Simulation summary

LMBJ predicts that rhombohedral BiFeO3 (space group R3c) (+5.4% shear strain between [1-100] and [11-20]) has a maximum atom-resolved spin moment of 4.024 μB. When unstrained BiFeO3 (R3c) is measured, the ordered moment is 3.8 μB (for Fe, approximate).

MS2 predicts that FeRuSnZr (space group No. 216) (lattice fixed to that of ZrRuFeGe) has a maximum atom-resolved spin moment of 0.000 μB.